Calculated properties

LiHgI3 (lithium mercury iodide) [I-4], I-site Te by the study of a defect (r2SCAN+rVV10, against HSE06's band edges) -> mid-gap defect formation energy in the most favourable chemical-potential limit 0.90 eV
chalcopyrite MgSiAs2 [I-42d], interstitial H by the study of a defect (r2SCAN, against HSE06's band edges) -> mid-gap defect formation energy in the most favourable chemical-potential limit 1.69 eV
ordered CdSe0.25S0.75 [R-3m], S-site Cl by the study of a defect (r2SCAN, against HSE06's band edges) -> mid-gap defect formation energy in the most favourable chemical-potential limit -0.79 eV
δ′-strontium metasilicate, O-site N by the study of a defect (r2SCAN, against HSE06's band edges) -> mid-gap defect formation energy in the most favourable chemical-potential limit 1.24 eV
bismuth tantalate [Pnna], Bi-site Zn by the study of a defect (r2SCAN, against HSE06's band edges) -> mid-gap defect formation energy in the most favourable chemical-potential limit 1.05 eV
Bi2O3 [Fd-3m], F on O's site by the study of a defect (r2SCAN+rVV10, against HSE06's band edges) -> mid-gap defect formation energy in the most favourable chemical-potential limit -0.25 eV
CsCuAl2Te4 (cesium copper aluminum telluride) [Ima2], Cu-site Ni by the study of a defect (r2SCAN+rVV10, against HSE06's band edges) -> mid-gap defect formation energy in the most favourable chemical-potential limit 0.58 eV
lutetium oxyselenide [I4/mmm], O-site N by the study of a defect (r2SCAN+rVV10, against HSE06's band edges, with one trapped carrier's self-interaction removed) -> mid-gap defect formation energy in the most favourable chemical-potential limit 1.25 eV
PaHf2O2N3 [Cmcm], Al on Hf's site by the study of a defect (r2SCAN, against HSE06's band edges) -> mid-gap defect formation energy in the most favourable chemical-potential limit 2.86 eV
AlGeAsO6 [Pmn21], interstitial F by the study of a defect (r2SCAN, against HSE06's band edges) -> mid-gap defect formation energy in the most favourable chemical-potential limit 5.87 eV, formation energy of interstitial F at mid-gap, referenced to elemental F 3.06 eV
PbSnP4N8 [Pc], Si on P's site by the study of a defect (r2SCAN+rVV10, against HSE06's band edges, with one trapped carrier's self-interaction removed) -> mid-gap defect formation energy in the most favourable chemical-potential limit 0.71 eV
Cu2AlBTe4 [I-4], interstitial H atom by the study of a defect (r2SCAN, against HSE06's band edges) -> mid-gap defect formation energy in the most favourable chemical-potential limit 0.81 eV
ScNbSi2O8 [I-4m2], interstitial H atom by the study of a defect (r2SCAN, against HSE06's band edges, with one trapped carrier's self-interaction removed) -> mid-gap defect formation energy in the most favourable chemical-potential limit 0.33 eV
Ba2CaSnTe4 [Cm], interstitial H by the study of a defect (r2SCAN, against HSE06's band edges) -> mid-gap defect formation energy in the most favourable chemical-potential limit 1.30 eV
LiCuZnAl2Se2S3 [C222_1], S-site P by the study of a defect (r2SCAN, against HSE06's band edges, with one trapped carrier's self-interaction removed) -> mid-gap defect formation energy in the most favourable chemical-potential limit 0.01 eV
ZnGaPS [Pmn2_1], Zn-site Cu by the study of a defect (r2SCAN, against HSE06's band edges, with one trapped carrier's self-interaction removed) -> mid-gap defect formation energy in the most favourable chemical-potential limit -0.19 eV
La3YSe6 (lanthanum yttrium selenide) [R-3], La-site Ca by the study of a defect (r2SCAN, against HSE06's band edges) -> mid-gap defect formation energy in the most favourable chemical-potential limit 0.19 eV
Tl2CaTe2 [R-3m], interstitial H by the study of a defect (r2SCAN, against HSE06's band edges) -> mid-gap defect formation energy in the most favourable chemical-potential limit 1.50 eV
Cu3Hg2Be2Ga3Te10 [C2], interstitial H atom by the study of a defect (r2SCAN+rVV10, against HSE06's band edges) -> mid-gap defect formation energy in the most favourable chemical-potential limit 1.73 eV
beryllium telluride [P4_2/mnm], interstitial H atom by the study of a defect (r2SCAN, against HSE06's band edges) -> mid-gap defect formation energy in the most favourable chemical-potential limit 1.49 eV
ordered CuHg0.5Zn1.5AlTe4 [C2], interstitial H atom by the study of a defect (r2SCAN, against HSE06's band edges) -> mid-gap defect formation energy in the most favourable chemical-potential limit 1.87 eV
r-BN [R3m], interstitial H by the study of a defect (r2SCAN+rVV10, against HSE06's band edges) -> mid-gap defect formation energy in the most favourable chemical-potential limit 2.51 eV
MgBe2Te2Se [P3m1], interstitial H atom by the study of a defect (r2SCAN+rVV10, against HSE06's band edges) -> mid-gap defect formation energy in the most favourable chemical-potential limit 1.04 eV
wurtzite AlSb [P63mc], interstitial H by the study of a defect (r2SCAN, against HSE06's band edges) -> mid-gap defect formation energy in the most favourable chemical-potential limit 1.70 eV
orthorhombic silicon diselenide [Ibam], Se-site As by the study of a defect (r2SCAN+rVV10, against HSE06's band edges) -> mid-gap defect formation energy in the most favourable chemical-potential limit 1.12 eV
B4As3S4 [P-3], interstitial H atom by the study of a defect (r2SCAN+rVV10, against HSE06's band edges) -> mid-gap defect formation energy in the most favourable chemical-potential limit 1.84 eV
NaRhS2 (sodium rhodium sulfide) [R-3m], interstitial H atom by the study of a defect (r2SCAN, against HSE06's band edges) -> mid-gap defect formation energy in the most favourable chemical-potential limit 1.65 eV, H⁺ interstitial formation energy at the top of the valence band (chemical potential from H2 gas) 0.61 eV
HgBe3Te4 (mercury beryllium telluride) [I-42m], interstitial H atom by the study of a defect (r2SCAN+rVV10, against HSE06's band edges) -> mid-gap defect formation energy in the most favourable chemical-potential limit 1.72 eV
CdZn3S4 [I-42m], P on S's site by the study of a defect (r2SCAN, against HSE06's band edges, with one trapped carrier's self-interaction removed) -> mid-gap defect formation energy in the most favourable chemical-potential limit 0.91 eV
CdBe4Te5 (cadmium beryllium telluride) [I-4m2], interstitial H atom by the study of a defect (r2SCAN, against HSE06's band edges) -> mid-gap defect formation energy in the most favourable chemical-potential limit 1.55 eV
Sc2O3 [Pna21], interstitial F by the study of a defect (r2SCAN, against HSE06's band edges) -> mid-gap defect formation energy in the most favourable chemical-potential limit 0.48 eV, formation energy of interstitial F at mid-gap, referenced to elemental F -2.90 eV